Simulation summary

Within r2SCAN+rVV10, As<sub>5</sub>RuSi<sub>2</sub>Sn [#2] is found to have a theoretical bandgap of 0.1 eV.

Within r2SCAN+U, C<sub>3</sub>Li<sub>3</sub>MnO<sub>9</sub> [#40] is found to have a theoretical bandgap of 1.4 eV.

Within r2SCANh, CoO<sub>2</sub>Zn [#33] is found to have a theoretical bandgap of 1.5 eV.

Within HSE06, Au<sub>2</sub>HgIn [#59] is found to have a theoretical bandgap of 0.0 eV.

Si3O4 [P4/nmm] was studied in r2SCAN, where its theoretical bandgap equals 5.3 eV.

Ag<sub>4</sub>Hg<sub>3</sub>Se<sub>9</sub>Sn<sub>2</sub> [#1] was studied in GW (G0W0@HSE06), where its theoretical bandgap equals 1.3 eV.

Within r2SCAN, Sb<sub>4</sub>Sr<sub>5</sub>V [#36] is found to have a theoretical bandgap of 0.0 eV.

CsMoO3F [P-421m] was studied in HSE06, where its theoretical bandgap equals 2.9 eV.

Ba<sub>4</sub>Fe<sub>2</sub>O<sub>16</sub>Si<sub>3</sub>Zn<sub>3</sub> [#1] was studied in HSE06, where its theoretical bandgap equals 3.8 eV.

LiO<sub>6</sub>PaU [#12] was studied in r2SCAN, where its theoretical bandgap equals 2.4 eV.

Pt2IrO6 [P-3m1] was studied in r2SCAN, where its theoretical bandgap equals 0.0 eV.

Within r2SCAN, Ca<sub>3</sub>Pb<sub>2</sub>Po<sub>6</sub>Sn<sub>2</sub>SrTe<sub>2</sub> [#69] (remark: without spin-orbit coupling) is found to have a theoretical bandgap of 0.2 eV.